Calculated properties

[r2SCAN] Cu1 Ge1 In1 S4 (space group #82): density = 4.017 g/cm³, average distance from each atom to its closest neighbor = 2.279 angstrom, cell length a = 5.574 angstrom, unit-cell parameter c = 10.09 angstrom, mean distance between the germanium site and the 4 closest atoms = 2.233 angstrom; vs measured: Cu1 Ge1 In1 S4 (tetragonal): density 4.0777 g/cm³ (calculated from X-ray cell)
[HSE06] zinc-blende SiGe (space group F-43m), +3.6% uniaxial strain along [001]: density = 3.841 g/cm³, average distance from each atom to its closest neighbor = 2.419 angstrom, shortest bond length from Ge to its first coordination sphere = 2.419 angstrom, maximum distance from Ge to its first-shell neighbors = 2.419 angstrom, mean ε_trans = -0.866 %
[HSE06] Be2 Hg2 Mg1 S5 (space group #44): density = 4.981 g/cm³, average distance from each atom to its closest neighbor = 2.328 angstrom, cell length a = 3.758 angstrom, b lattice parameter = 3.772 angstrom, unit-cell parameter c = 28.40 angstrom, mean distance between the beryllium site and the 4 closest atoms = 2.183 angstrom
[HSE06] chalcopyrite MgSnP₂: density = 3.413 g/cm³, average distance from each atom to its closest neighbor = 2.522 angstrom, cell length a = 5.895 angstrom, unit-cell parameter c = 11.48 angstrom, mean Mg–neighbor distance (4 nearest neighbors) = 2.547 angstrom